La2Mn2Si2N (space group C2/m) by r²SCAN → quadrupole coupling size (Mn) 27.2 MHz, highest NQR line (Mn) 7.92 MHz, field gradient Vzz (Si) 4.26 ×10²¹ V/m², field gradient's asymmetry (Si) 0.01, field gradient Vzz (N) -0.38 ×10²¹ V/m², field gradient's asymmetry (N) 0.78
PtAu2In4 (space group P-1) by r²SCAN → width of hyperbolic range 0.00 eV, mean interband ε2 from 800 to 2500 nm 40
Ag3CuF6 (space group R-3) by r²SCAN → hole mass (in the ab plane) 41 m_e, hole mass (along c) 50 m_e
K2PaNpO6 (space group Fm-3m) by r²SCAN → magnetisation 0.14 T